According to rev-vdW-DF2, W3Se2Te4 in P3m1, no. 156 (+1.6% uniaxial strain along [1-100], other dimensions held) has a computed lowest direct band-gap energy E_dir of 0.383 eV.
According to r²SCAN, PdRhMo6 in Pm-3, no. 200 has a cell volume per atom of 15.3 A^3/atom.